Within HSE06 hybrid DFT, Li2RhF6 [P42/mnm] is found to have a calculated bandgap of 2.15 eV.
Ba7Ga10 [R-3m] was studied in r2SCAN meta-GGA, where its electronic density of states at the Fermi level N(E_F) equals 0.35 per eV per atom.
Within HSE06 hybrid DFT, CaGa2Si2 [P-3m1] is found to have a calculated bandgap of 0.00 eV.
KVCl5 [Imm2] was studied in r²SCAN+U+rVV10, where its mean Bader atomic volume of potassium equals 23.0 Å3, its mean Bader atomic volume of vanadium equals 8.9 Å3 and its mean Bader atomic volume of chlorine equals 33.0 Å3.
YRhSi3 [I4mm] was studied in r2SCAN meta-GGA, where its mean Bader atomic volume of yttrium equals 15.0 Å3, its mean Bader atomic volume of rhodium equals 21.9 Å3 and its mean Bader atomic volume of silicon equals 15.8 Å3.
In7Te [Fm-3m] was studied in r2SCAN meta-GGA, where its reflectance trough wavelength equals 660 nm and its minimum reflectance of the dip equals 74 %.
Within r2SCAN meta-GGA, YPt10Bi [Pmmm] is found to have an electronic density of states at the Fermi level N(E_F) of 0.68 per eV per atom.
Within r²SCAN with spin–orbit coupling, PtGeS4 [P2/m] is found to have a spin-splitting energy ΔE (VB) of 0.00 meV, a spin-splitting parameter α of the valence band of 0.00 eV Å, a CB spin splitting of 0.00 meV and a conduction band spin splitting parameter α_c of 0.00 eV Å.
BaCaGa2Al2 [P-3m1] was studied in r2SCAN meta-GGA, where its average volume per atom equals 26.6 Å^3/atom.
Within r²SCAN+rVV10, C16H17BrN2O4 [P-1] is found to have a C 2p PDOS per atom integrated over occupied states of 2.7, a DOS-weighted average of E − E_VBM over occupied C 2p states of -5.74 eV, a H 1s PDOS per atom integrated over occupied states of 0.7, a DOS-weighted average of E − E_VBM over occupied H 1s states of -5.88 eV, an O 2p PDOS per atom integrated over occupied states of 4.3 and a DOS-weighted average of E − E_VBM over occupied O 2p states of -5.00 eV.
Within r2SCAN meta-GGA, La2Cu2O5 [C2/m] is found to have an elastic stiffness C46 of -29.5 GPa.
Within r²SCAN+rVV10, CaTcCl6 [C2/m] is found to have an E_f of -1.65 eV atom⁻¹.